Computed values

Within LAK on r²SCAN geometries, an In atom (bonded to 5 O; 3.95 Å from the defect) at an O vacancy (charge +2; the missing O was bonded to 2 In and 2 Ga; nearest metals In at 2.0 Å, Ga at 2.3 Å, Ga at 2.4 Å, In at 2.5 Å and In at 3.5 Å) in amorphous oxide of In and Ga in the atomic ratio 1:2 (remark: such values missed their lab check, which had only other elements; a learned potential made the glass) is found to have a ¹¹⁵In quadrupolar coupling constant C_Q of 253 MHz. An In atom (neighbours O at 2.08, 2.08, 2.12, 2.18 and 2.18 Å; nearest metal In at 3.24 Å; 2.55 Å from the defect) at interstitial H (charge +1; as a hydroxyl; nearest metals In at 2.5 Å, In at 2.6 Å, In at 2.7 Å, In at 2.8 Å and In at 3.0 Å) in In2O3 (amorphous) was studied in HSE06 on r²SCAN geometries (remark: such values missed their lab check, which had only other elements; a learned potential made the glass), where its ¹¹⁵In quadrupolar coupling constant C_Q equals -211 MHz and its EFG asymmetry parameter η equals 0.80. An In atom (bonded to 5 O at 2.08 to 2.16 Å) in amorphous oxide of In and Zn in the atomic ratio 5:1 (quenched, defect-free, sample ID 3) was studied in r2SCAN (remark: such values missed their lab check, which had only other elements; a learned potential made the glass), where its ¹¹⁵In quadrupolar coupling constant C_Q equals -239 MHz and its EFG asymmetry parameter η equals 0.41. An In atom (bonded to 6 O at 2.11 to 2.56 Å) in In-Ga-Zn oxide (amorphous, 3:2:1 metal atomic ratio) (quenched, defect-free, sample ID 3) was studied in r2SCAN (remark: such values missed their lab check, which had only other elements; a learned potential made the glass), where its ¹¹⁵In quadrupolar coupling constant C_Q equals 97 MHz and its EFG asymmetry parameter η equals 0.77. Within LAK on r²SCAN geometries, an In atom (bonded to 5 O; to 6 O without the defect; 1.78 Å from the defect) at an O vacancy (charge +2; the missing O was bonded to 3 In; nearest metals In at 1.8 Å, In at 2.1 Å, In at 2.5 Å, In at 3.3 Å and Ga at 3.3 Å) in amorphous oxide of In and Ga in the atomic ratio 2:1 (remark: such values missed their lab check, which had only other elements; a learned potential made the glass; includes a lasting rearrangement of the glass) is found to have a ¹¹⁵In quadrupolar coupling constant C_Q of 115 MHz. Within r2SCAN, an In atom (bonded to 6 O; 2.80 Å from the defect) at an O vacancy with one H 2.8 Å away (charge -1; as H on metal; the missing O was bonded to 3 In and 1 Ga; the metals nearest to the vacant site are Ga at 1.4 Å, In at 2.0 Å, In at 2.5 Å, In at 3.6 Å and Ga at 3.9 Å) in In-Ga-Zn oxide (amorphous, 3:1:1 metal atomic ratio) (remark: such values missed their lab check, which had only other elements; a learned potential made the glass; metals trap two of the electrons, and in HSE06 such forms are almost never as stable as charge +1) is found to have a ¹¹⁵In quadrupolar coupling constant C_Q of 155 MHz and an EFG asymmetry parameter η of 0.60. Within LAK on r²SCAN geometries, an In atom (bonded to 5 O; 4.00 Å from the defect) at an O vacancy (charge 0; the missing O was bonded to 3 In and 1 Zn; nearest metals Zn at 1.8 Å, In at 1.8 Å, In at 2.5 Å, In at 2.7 Å and Zn at 3.8 Å) in amorphous oxide of In and Zn in the atomic ratio 2:1 (remark: such values missed their lab check, which had only other elements; a learned potential made the glass) is found to have a ¹¹⁵In quadrupolar coupling constant C_Q of 374 MHz. Within LAK on r²SCAN geometries, an In atom (bonded to 6 O; 2.49 Å from the defect) at interstitial H (charge +1; as a hydroxyl; nearest metals Ga at 2.3 Å, In at 2.5 Å, Zn at 2.5 Å, In at 2.8 Å and In at 3.4 Å) in InGaZnO4 (amorphous) (remark: such values missed their lab check, which had only other elements; a learned potential made the glass; includes a lasting rearrangement of the glass; the sign means little, as η is near 1) is found to have a ¹¹⁵In quadrupolar coupling constant C_Q of 236 MHz. An In atom (bonded to 5 O at 2.10 to 2.30 Å) in amorphous oxide of In and Ga in the atomic ratio 1:1 (quenched, defect-free, sample ID 5) was studied in r2SCAN (remark: such values missed their lab check, which had only other elements; a learned potential made the glass), where its ¹¹⁵In quadrupolar coupling constant C_Q equals 152 MHz and its EFG asymmetry parameter η equals 0.68. Within HSE06 on r²SCAN geometries, an In atom (bonded to 5 O at 2.10 to 2.26 Å) in amorphous oxide of In and Zn in the atomic ratio 1:2 (quenched, defect-free, sample ID 6) (remark: such values missed their lab check, which had only other elements; a learned potential made the glass) is found to have a ¹¹⁵In quadrupolar coupling constant C_Q of -191 MHz. Within r2SCAN, an In atom (with a share of the trapped electrons; neighbours O at 2.13, 2.21, 2.28 and 2.31 Å; nearest metal Ga at 2.60 Å; 1.92 Å from the defect) at an O vacancy with one H 3.2 Å away (charge -1; as H on metal; the missing O was bonded to 2 In, 1 Ga and 1 Zn; the metals nearest to the vacant site are Ga at 1.5 Å, In at 1.9 Å, In at 2.1 Å, Ga at 3.7 Å and In at 3.8 Å) in amorphous In-Ga-Zn oxide (In:Ga:Zn = 4:1:1) (remark: such values missed their lab check, which had only other elements; a learned potential made the glass; it may ionize in a larger cell; metals trap two of the electrons, and in HSE06 such forms are almost never as stable as charge +1; includes a lasting rearrangement of the glass; the sign means little, as η is near 1) is found to have a ¹¹⁵In quadrupolar coupling constant C_Q of 259 MHz and an EFG asymmetry parameter η of 0.98. An In atom (bonded to 5 O; to 6 O without the defect; 2.45 Å from the defect) at an O vacancy holding one H (charge -1; as H on metal; the missing O was bonded to 1 In and 3 Zn; nearest metals Zn at 1.7 Å, Zn at 1.9 Å, Zn at 2.0 Å, In at 2.4 Å and Zn at 3.6 Å) in In-Ga-Zn oxide (amorphous, 1:1:4 metal atomic ratio) was studied in LAK on r²SCAN geometries (remark: such values missed their lab check, which had only other elements; a learned potential made the glass; it may ionize in a larger cell; metals trap two of the electrons, and in HSE06 such forms are almost never as stable as charge +1; includes a lasting rearrangement of the glass), where its ¹¹⁵In quadrupolar coupling constant C_Q equals -232 MHz. Within r2SCAN, an In atom (bonded to 5 O at 2.09 to 2.19 Å) in amorphous oxide of In and Ga in the atomic ratio 3:1 (quenched, defect-free, sample ID 7) (remark: such values missed their lab check, which had only other elements; a learned potential made the glass) is found to have a ¹¹⁵In quadrupolar coupling constant C_Q of 196 MHz and an EFG asymmetry parameter η of 0.79. An In atom (bonded to 6 O; 2.59 Å from the defect) at interstitial H (charge -1; as a hydroxyl; nearest metals In at 2.6 Å, In at 2.6 Å, In at 2.6 Å, Ga at 2.7 Å and Zn at 2.9 Å) in In-Ga-Zn oxide (amorphous, 5:1:6 metal atomic ratio) was studied in r2SCAN (remark: such values missed their lab check, which had only other elements; a learned potential made the glass; it may ionize in a larger cell; metals trap two of the electrons, and in HSE06 such forms are almost never as stable as charge +1; includes a lasting rearrangement of the glass), where its ¹¹⁵In quadrupolar coupling constant C_Q equals 127 MHz and its EFG asymmetry parameter η equals 0.67. Within HSE06 on r²SCAN geometries, an In atom (bonded to 5 O at 2.07 to 2.28 Å) in In-Ga-Zn oxide (amorphous, 10:1:1 metal atomic ratio) (quenched, defect-free, sample ID 5) (remark: such values missed their lab check, which had only other elements; a learned potential made the glass) is found to have a ¹¹⁵In quadrupolar coupling constant C_Q of 280 MHz. An In atom (bonded to 5 O; 3.03 Å from the defect) at an O vacancy holding two H (charge +2; as one H on metal and a hydroxyl; the missing O was bonded to 3 In and 1 Zn; nearest metals In at 2.1 Å, In at 2.1 Å, Zn at 2.5 Å, In at 2.6 Å and Zn at 3.2 Å) in In-Ga-Zn oxide (amorphous, 2:1:3 metal atomic ratio) was studied in HSE06 on r²SCAN geometries (remark: such values missed their lab check, which had only other elements; a learned potential made the glass; the sign means little, as η is near 1), where its ¹¹⁵In quadrupolar coupling constant C_Q equals -184 MHz.